Within a mean-field microkinetic model on RPBE//rev-vdW-DF2 (worse than guessing on published processes), thermal ALD of Ru on Ru(0001) from Ru(CH2CHCH2)2(cod), then NH3, then H2 (doses: 10 Pa for 2 s then 100 Pa for 10 s then 100 Pa for 10 s, with 5 s purges, cod: 1,5-cyclooctadiene) (remark: this model missed its lab check; the model has no sink for the precursor's carbon, so any that stays limits growth; no growth of Ru; that may be false, as this functional puts deposition too far uphill) is found to have a net Ru GPC at 100 °C of 0.00 atoms/nm², a net Ru GPC at 200 °C of 0.00 atoms/nm², a net Ru GPC at 300 °C of 0.00 atoms/nm² and a net Ru GPC at 400 °C of 0.00 atoms/nm².
Hf-site Nb in monoclinic hafnium(IV) oxide was studied in HSE06 hybrid DFT (remark: this method missed its lab check), where its most positive stable charge state equals 1 e and its lowest stable charge state equals -1 e.
An O atom (bonded to 3 In and 1 Zn; 3.40 Å from the defect) at an O vacancy holding two H (charge 0; as two H on metals; the missing O was bonded to 2 In and 1 Zn; nearest metals In at 2.0 Å, In at 2.1 Å, Zn at 2.2 Å, Ga at 2.9 Å and Zn at 3.3 Å) in InGaZnO4 quenched into the amorphous state at 3 K ps⁻¹ was studied in r2SCAN meta-GGA (remark: not checked against measurements; a learned potential made the glass; with the core hole its sign may differ), where its initial-state chemical shift of the O 1s binding energy from its mean in the defect-free film equals -0.16 eV and its initial-state chemical shift of the O 1s XPS binding energy from the same atom's defect-free value equals 0.17 eV.
A Hf atom (in C7H11HfO2; bonded to 2 O and 5 C, and to O of the surface) of the adsorbed product of the step O-Hf(MeCp)2(OMe)* + H2O → O-Hf(MeCp)(OH)(OMe)* + MeCpH (earlier: Hf(MeCp)2Me(OMe) binds at O-H and loses Me as CH4) on α-cristobalite SiO2(101) with 4.9 single silanols per nm² (coverage 0.61 per nm²) was studied in r2SCAN ΔSCF on r2SCAN+rVV10 geometries (remark: not checked against measurements; the product may have lower forms; less sure for a transition metal in a compound), where its core-level Hf 4f7/2 binding-energy shift (relative to Hf bonded to O and 11 C in gaseous Hf(MeCp)2Me(OMe)) equals 1.31 eV, its initial-state part of the Hf 4f7/2 shift (relative to Hf bonded to O and 11 C in gaseous Hf(MeCp)2Me(OMe)) equals 1.39 eV and its final-state (screening) part of the Hf 4f7/2 shift (relative to Hf bonded to O and 11 C in gaseous Hf(MeCp)2Me(OMe)) equals -0.08 eV.
Within transition-state theory on RPBE//r2SCAN+rVV10, the reaction GeH3SiH3(g) + H* → SiH3* + GeH4(g) (exchange with a surface group; the molecule's Si atom gives one of its own H atoms to the leaving group, and takes the surface's) at a surface Si atom on H/Si(110) (slab area 1.25 nm² per cell) (remark: not checked against measurements) is found to have a common logarithm of the reaction rate in s⁻¹ per open site under 1 Torr of reactant gas at 400 °C of -12.2, a common logarithm of the reaction rate in s⁻¹ per open site under 1 Torr of reactant gas at 600 °C of -8.7, a common logarithm of the reaction rate in s⁻¹ per open site under 1 Torr of reactant gas at 800 °C of -6.5 and a common logarithm of the reaction rate in s⁻¹ per open site under 1 Torr of reactant gas at 1000 °C of -4.9.
Within r2SCAN meta-GGA, an ordered alloy with Zn substituting for 1 of 8 Al atoms in AlN (aluminium nitride) [No. 186] (wurtzite phase, neutral Al7ZnN8 cell with P3m1 symmetry) is found to have a mean a-axis lattice parameter in terms of the host cell of 3.114 angstrom, a c_avg (host-cell basis) of 5.051 angstrom, a μ(Zn) of 0.10 Bohr magnetons and a ΔV per Zn atom vs. the undoped host of 3.5 Å3.